| crystal | symmetry | method | net magnetic moment [μB/atom] |
|---|---|---|---|
| LiSi11B6 | #53 | DFT (r2SCAN) | 0.00 |
| Sr3MoO5 | P4/mmm | r2SCAN+rVV10 | 0.00 |